{"compound": "gaseous Fe(OH)", "system": "name: hydroxoiron", "method": "PBE0-D3(BJ)//ωB97X-D3(BJ)", "remark": "not checked against measurements", "negative-ion vertical detachment energy [eV]": 1.15}
{"compound": "anatase TiO2 supercell of 16 formula units with 2 Ti replaced by Al and 1 O vacancy", "system": "most stable ordering identified (P2/m), optimized at zero stress", "method": "r2SCAN+rVV10", "remark": "not checked against measurements", "average Ti bond length [Å]": 1.933, "effective coordination number of Ti": 5.8, "average Al bond length [Å]": 1.855, "effective coordination number of Al": 5}
{"compound": "YSi", "space_group": "Cmcm", "system": "interstitial Si", "method": "r2SCAN", "ΔV_rel, 192-site supercell [Å³]": 20.6, "minimum interatomic distance between the defect atom and Si [Å]": 2.37, "net atomic charge of the Si defect atom from Bader analysis [e]": -1.13}
{"compound": "F-terminated amorphous SiO2 (4.1 F nm⁻²)", "system": "surface Si atom (bonded to 3 O, and to Cl of the adsorbate; 3.4 Å below the adsorbate-free surface's top heavy atom) beside reacted BCl3 (split into BCl2 (on O) and Cl (on Si)), adsorbate coverage of 0.69 per nm²", "method": "r2SCAN on r2SCAN+rVV10 geometries", "remark": "one small patch, and a learned potential made the glass; the surface is metastable, as it has a lower form; other products may be lower", "Bader charge on Si in the ground state [e]": 3.16, "Q_Bader of Si (final state, incl. core-hole charge) [e]": 3.22}
{"compound": "cation-codoped polar orthorhombic Hf0.5Zr0.5O2 containing Mg (3.12% of cation sites) and W (3.12% of cation sites)", "system": "relaxed lattice parameters and positions (zero stress), one Hf15Zr15MgWO64 SQS, no configurational averaging", "method": "r2SCAN+rVV10", "V per cation [Å³]": 33.36, "d_polar, anion average, referenced to fluorite sites [Å]": 0.282}
{"compound": "low-density amorphous InGaZnO4 (5.24 g/cm³)", "system": "O atom (neighbours Zn at 2.01 Å (which has 4 O), Zn at 2.01 Å (4 O), In at 2.15 Å (6 O), In at 2.24 Å (6 O); 2.38 Å from the defect) at an O vacancy (charge +2; the missing O was bonded to 2 In and 1 Zn; nearest metals In at 2.0 Å, In at 2.1 Å, Zn at 2.3 Å, Ga at 3.1 Å and Zn at 3.2 Å)", "method": "r2SCAN", "remark": "not checked against measurements; a learned potential made the glass; includes a lasting rearrangement of the glass; without the cell's charged background, about 0.2 eV higher per unit of positive charge; with the core hole its sign may differ", "O 1s XPS binding energy shift (initial-state approximation) referenced to the mean of all O sites in the defect-free film [eV]": 0.63, "initial-state chemical shift of the O 1s XPS binding energy from the same atom's defect-free value [eV]": 0.93}
{"compound": "single gas-phase pair of neutral N and S atoms", "system": "lowest state found, E(AB) − E(A) − E(B)", "method": "scalar-relativistic CCSD(T)", "remark": "not checked against measurements", "interaction potential at an internuclear distance of 0.35 Å [eV]": 786.9, "interaction potential at an internuclear distance of 0.4 Å [eV]": 558.7, "interaction potential at an internuclear distance of 0.45 Å [eV]": 409.4, "interaction potential at an internuclear distance of 0.5 Å [eV]": 309.0, "interaction potential at an internuclear distance of 0.6 Å [eV]": 189.7, "interaction potential at an internuclear distance of 0.7 Å [eV]": 118.5}
{"compound": "rutile TiO2 with 1 La for Ti and 1 interstitial H in 8 formula units", "system": "lowest arrangement found, stress-free, space group P1", "method": "r2SCAN+rVV10", "remark": "not checked against measurements; the rutile cell is partly reconstructed", "average Ti bond length [Å]": 1.922, "length of the shortest bond to any titanium atom [Å]": 1.772, "effective coordination number of Ti": 5.2, "Δr_max(Ti) from the ideal site [Å]": 0.55, "average La bond length [Å]": 2.373, "length of the shortest bond to any lanthanum atom [Å]": 2.294}
{"compound": "short-circuited TiN(111)/Hf0.5Zr0.5O2(001)/TiN(111) capacitor with a polar Pca2_1 film and Ti-terminated electrodes", "system": "8-cation-layer single-domain film, chemically ordered alloy, rock-salt TiN electrodes strained to match it, abrupt interfaces, polarization relative to cubic fluorite, N-enriched top interface (1/2 atom added per outermost cation), polarized toward the top electrode", "method": "LDA on r2SCAN+rVV10 geometries", "remark": "not checked against measurements; the reference film became distorted at an interface; includes any change in the interface's reconstruction", "uncorrected N incorporation energy at the stoichiometric interface, referenced to N2 at 0 K [eV per N added]": -3.88}
{"compound": "gaseous CH3N(CH3)CHO", "system": "p = 10 Pa, p(N2) = 100 Pa", "method": "unimolecular rate theory on CCSD(T)//PBE0-D3(BJ)", "remark": "the same calculation in ωB97M-V missed its lab check on main-group rates; faster routes may be missing", "log10 of the total rate of unimolecular breakdown in one step, in s⁻¹, at 100 °C": -32.9, "log10 of the total rate of unimolecular breakdown in one step, in s⁻¹, at 200 °C": -23.0, "log10 of the total rate of unimolecular breakdown in one step, in s⁻¹, at 300 °C": -16.5, "log10 of the total rate of unimolecular breakdown in one step, in s⁻¹, at 400 °C": -11.9, "onset temperature of one-step unimolecular decomposition, criterion k_tot = 0.01 s⁻¹ [°C]": 775}
{"compound": "CH3N_ads → CH2N_ads + H_ads on silicon-terminated CoSi2(111)", "method": "r2SCAN+rVV10//rev-vdW-DF2", "remark": "the same calculation in rev-vdW-DF2 missed its lab check", "activation energy from the adsorbed reactant [eV]": 0.65}
{"compound": "sphalerite-type GaN with La occupying 25% of the cation sublattice", "system": "relaxed lattice parameters and positions (zero stress), one Ga36La12N48 SQS, no configurational averaging", "method": "LDA", "remark": "not checked against measurements", "lattice parameter a [Å]": 4.699}
{"compound": "yttrium–scandium co-doped tetragonal HfO2 (P42/nmc), on 6.25% and 6.25% of cation sites respectively, with 3.12% of O sites vacant as compensation", "system": "relaxed lattice parameters and positions (zero stress), one Hf28Y2Sc2O62 SQS, no configurational averaging", "method": "PBEsol", "remark": "not checked against measurements; the tetragonal cell is distorted, and is tetragonal only on average", "direction-averaged optical permittivity": 5.05}
{"compound": "β-Si3N4(0001) with 4.0 HF/nm² adsorbed on a surface initially bearing 6.0 F/nm² and 6.0 NH/nm²", "system": "removal of one surface atom as SiF4(g), cell area 1.50 nm²", "method": "RPBE//r2SCAN+rVV10", "remark": "not checked against measurements; a rebuilt layer, which a real surface needn't reach; an upper bound", "energy cost of removal at the easiest site found, with any ligands abstracted from the surface [eV]": 1.60}
{"compound": "gaseous ZrMe2", "method": "PBE0-D3(BJ)", "remark": "a ground state's spin is unsure", "ΔE_ST (E_T − E_S) [kJ/mol]": -8.1}
{"compound": "Pd5SnP", "space_group": "P4/mmm", "system": "r2SCAN structure", "method": "LAK + Boltzmann transport with a constant relaxation time", "remark": "the same calculation in r2SCAN missed its lab check on Hall coefficients for a constant mean free path; the mean Hall coefficient's sign depends on the scattering that is assumed", "ordinary low-field Hall coefficient R_H for B ∥ a at 295 K (negative for electrons) [×10⁻¹⁰ m³/C]": 1.96, "ordinary Hall coefficient R_0 in the low-field limit (T = 295 K, H ∥ c, negative for electrons) [×10⁻¹⁰ m³/C]": -0.820, "directionally averaged low-field Hall coefficient R_0 at T = 295 K [×10⁻¹⁰ m³/C]": 1.03}
{"compound": "H at an interstitial site in amorphous In-Ga-Zn oxide (In:Ga:Zn = 2:3:1 at. ratio)", "system": "mean over 3 sites with 2 Ga around the hydroxyl's O, Fermi level at the conduction band minimum, against ½H2", "method": "HSE06", "remark": "a learned potential made the glass; not checked against measurements", "ΔE_f (charge +1) [eV]": -0.52}
{"compound": "gas-phase dissociative ionization e⁻ + 1-C4F8 → CF3CFCFCF2 + F⁺ + 2 e⁻", "system": "parent molecule: octafluoro-1-butene", "method": "PBE0-D3(BJ)//ωB97X-D3(BJ)", "E_th (thermochemical, 0 K) [eV]": 21.72}
{"compound": "a-InGaZnO (In:Ga:Zn = 1:2:1)", "system": "O atom (bonded to 2 Ga and 2 Zn; 3.75 Å from the defect) at interstitial H (charge +1; as a hydroxyl; nearest metals Ga at 2.4 Å, Ga at 2.4 Å, Ga at 2.7 Å, Ga at 2.8 Å and Ga at 3.2 Å)", "method": "HSE06 on r2SCAN geometries", "remark": "such values missed their lab check; a learned potential made the glass; includes a lasting rearrangement of the glass", "C_Q(¹⁷O) [MHz]": 4.16}
{"compound": "ZrO2 in the tetragonal P42/nmc phase with 9.38% aluminum and 9.38% vanadium substitution on the cation sublattice", "system": "relaxed lattice parameters and positions (zero stress), one Zr26Al3V3O64 SQS, no configurational averaging", "method": "PBEsol", "remark": "not checked against measurements; the tetragonal cell is distorted, and is tetragonal only on average", "shortest lattice parameter of the pseudocubic cell [Å]": 5.013, "intermediate axis length of the pseudocubic unit cell [Å]": 5.015, "longest pseudocubic lattice parameter [Å]": 5.236}
{"compound": "gaseous In(allyl)Me2", "system": "name: (allyl)dimethylindium", "method": "ωB97M-V//ωB97X-D3(BJ)", "remark": "not checked against measurements", "vertical ionisation energy (VIE) [eV]": 8.02, "adiabatic ionization energy [eV]": 7.08, "adiabatic electron affinity including structural rearrangement of the anion [eV]": 0.46, "vertical detachment energy of the rearranged negative ion [eV]": 1.18}
{"compound": "amorphous In-Zn oxide (In:Zn = 1:1)", "system": "O atom (of a hydroxyl; neighbours In at 2.19 Å (which has 5 O), In at 2.48 Å (6 O), In at 2.56 Å (6 O); H at 0.969 Å; 0.97 Å from the defect) at interstitial H (charge +1; as a hydroxyl; nearest metals Zn at 2.3 Å, Zn at 2.5 Å, In at 2.6 Å, Zn at 2.9 Å and In at 2.9 Å), 1 eV broadening, energy scale calibrated to ZnO's measured peak", "method": "LAK with a full core hole on r2SCAN geometries", "remark": "such values missed their lab check; a learned potential made the glass", "O K-edge onset energy (σ = 0.25 Mb) [eV]": 532.73, "O K-edge XAS centroid (528–548 eV) [eV]": 538.74, "O K-edge NEXAFS peak position (1st of 3) [eV]": 535.0, "E_peak (O K-edge XAS, 2nd of 3 peaks) [eV]": 538.7, "E_peak (O K-edge absorption, peak 3 of 3) [eV]": 543.8}
{"compound": "T-phase (P42/nmc) HfO2 (001) film with 8 layers of metal ions and vacuum on both sides", "system": "2 oxygen per 25 Å² of each face exchanged for 2 fluorine apiece, indices for lattice parameters 3.6, 3.6 and 5.2 Å", "method": "HSE06 on r2SCAN+rVV10 geometries", "remark": "not checked against measurements", "parent-crystal ΔE vs. bulk monoclinic (P21/c) [meV per cation]": 154.7}
{"compound": "hcp-Ru symmetric tilt GB, GB plane (40-43), tilt axis [1-210]", "method": "PBEsol", "remark": "the same calculation in r2SCAN missed its lab check", "grain boundary energy [J/m²]": 1.861}